Compound & Symmetry & Theory & Result \\
\hline
orthorhombic KBaPSe$_{4}$ & Pnma, orthorhombic & hybrid DFT (HSE06) & calculated smallest direct gap 2.05 eV \\
chalcopyrite MgSnP$_{2}$ & - & hybrid DFT (HSE06) & calculated smallest direct gap 2.14 eV \\
tetragonal CaBeSn$_{2}$P$_{4}$ & I-4, tetragonal & B3LYP & calculated smallest direct gap 1.82 eV; bandgap calculated with spin–orbit coupling (SOC) 1.79 eV; crystal density 3.41 g/cm3; energy above the convex hull of competing phases 166 meV atom⁻¹ \\
cubic Zn$_{4}$TeS$_{3}$ & P-43m, cubic & hybrid DFT (HSE06) & calculated smallest direct gap 2.30 eV \\
cubic perovskite RbZnF3 & Pm-3m & hybrid DFT (HSE06) & calculated smallest direct gap 7.69 eV \\
1T-SnSeS & - & hybrid DFT (HSE06) & calculated smallest direct gap 2.19 eV \\
orthorhombic Cd$_{3}$MnTe$_{4}$ & Pmm2, orthorhombic & hybrid DFT (HSE06) & calculated smallest direct gap 1.93 eV; bandgap calculated with spin–orbit coupling (SOC) 1.72 eV \\
Mn2In2O7 & Fd-3m & hybrid DFT (HSE06) & calculated smallest direct gap 3.16 eV; bandgap calculated with spin–orbit coupling (SOC) 2.66 eV \\
Zn2Ge2SbAs3 & C2 & hybrid DFT (HSE06) & calculated smallest direct gap 0.72 eV; crystal density 5.35 g/cm3; energy above the convex hull of competing phases 22 meV atom⁻¹ \\
In2AlP3 & I-4m2 & hybrid DFT (HSE06) & calculated smallest direct gap 2.10 eV \\
cubic Li$_{2}$Ni$_{3}$F$_{8}$ & P4$_{3}$32, cubic & hybrid DFT (HSE06) & calculated smallest direct gap 6.09 eV \\
monoclinic La$_{5}$Pt$_{2}$O$_{12}$ & C2/m, monoclinic & hybrid DFT (HSE06) & calculated smallest direct gap 0.66 eV \\
rhombohedral AlGeSe$_{3}$ & R-3, rhombohedral & hybrid DFT (HSE06) & calculated smallest direct gap 2.59 eV \\
monoclinic CaCd$_{2}$Te$_{3}$ & Cc, monoclinic & hybrid DFT (HSE06) & calculated smallest direct gap 2.30 eV \\
trigonal lithium hexafluorozirconate & P-31m, trigonal & hybrid DFT (HSE06) & calculated smallest direct gap 9.06 eV \\
trigonal AlSiCN & P3m1, trigonal & DFT (r2SCAN) & calculated smallest direct gap 4.79 eV \\
Li3LaBi2 & P-3m1 & hybrid DFT (HSE06) & calculated smallest direct gap 1.07 eV \\
monoclinic Cu$_{2}$HgGeTe$_{2}$Se$_{2}$ & C2, monoclinic & hybrid DFT (HSE06) & calculated smallest direct gap 0.38 eV \\
tetragonal Cu$_{2}$BeSiS$_{4}$ & I-4, tetragonal & hybrid DFT (HSE06) & calculated smallest direct gap 2.99 eV \\
anti-Ruddlesden–Popper Ca4As2O & I4/mmm & hybrid DFT (HSE06) & calculated smallest direct gap 2.20 eV \\
monoclinic HfSe$_{2}$S & P2$_{1}$/m, monoclinic & hybrid DFT (HSE06) & calculated smallest direct gap 1.27 eV \\
monoclinic SrGa$_{4}$Se$_{7}$ & Pc, monoclinic & hybrid DFT (HSE06) & calculated smallest direct gap 2.63 eV \\
tetragonal BaCu$_{2}$O$_{2}$ & I4$_{1}$/amd, tetragonal & PBE0 & calculated smallest direct gap 3.32 eV; bandgap calculated with spin–orbit coupling (SOC) 3.28 eV; crystal density 5.92 g/cm3; energy above the convex hull of competing phases -50 meV atom⁻¹ \\
ZrOS & P213 & hybrid DFT (HSE06) & calculated smallest direct gap 4.24 eV; bandgap calculated with spin–orbit coupling (SOC) 3.47 eV \\
orthorhombic BaSrAuN & Cmcm, orthorhombic & r2SCANh & calculated smallest direct gap 0.46 eV; crystal density 7.09 g/cm3; energy above the convex hull of competing phases -5 meV atom⁻¹ \\
cubic Na$_{3}$LaO$_{3}$ & Pm-3m, cubic & hybrid DFT (HSE06) & calculated smallest direct gap 2.32 eV; crystal density 3.71 g/cm3; energy above the convex hull of competing phases 21 meV atom⁻¹ \\
monoclinic RbNbO(P$_{2}$O$_{7}$) & P2$_{1}$/c, monoclinic & hybrid DFT (HSE06) & calculated smallest direct gap 5.13 eV \\
BaCrTeO6 & C2 & hybrid DFT (HSE06) & calculated smallest direct gap 2.89 eV; bandgap calculated with spin–orbit coupling (SOC) 2.89 eV \\
monoclinic Cs$_{3}$FeO$_{3}$ & P2$_{1}$/c, monoclinic & hybrid DFT (HSE06) & calculated smallest direct gap 3.51 eV \\
rhombohedral Mg$_{4}$ZnSe$_{5}$ & R3m, rhombohedral & DFT (r2SCAN) & calculated smallest direct gap 2.54 eV \\
tetragonal AgGaSnS$_{4}$ & I-4, tetragonal & hybrid DFT (HSE06) & calculated smallest direct gap 1.94 eV \\
orthorhombic Ga$_{2}$SiTe & Pna2$_{1}$, orthorhombic & hybrid DFT (HSE06) & calculated smallest direct gap 1.18 eV; bandgap calculated with spin–orbit coupling (SOC) 1.05 eV; crystal density 4.72 g/cm3; energy above the convex hull of competing phases 38 meV atom⁻¹ \\